| Crystal | Functional | Zr-C separation at the saddle point for the dissociating bond [angstrom] | Magnitude of the TS imaginary frequency with the slab atoms held fixed [cm^-1] | Bader charge on the adsorbate in the transition state (net) [e] | Zero-point energy contribution to the forward activation barrier [eV] |
|---|---|---|---|---|---|
| reaction Zr(C$_{2}$H$_{5}$)Br$_{3}$* → ZrBr$_{3}$* + C$_{2}$H$_{5}$* on Al-terminated D0₂₃-ZrAl$_{3}$(110) | rev-vdW-DF2 | 4.01 | 75 | -1.38 | -0.05 |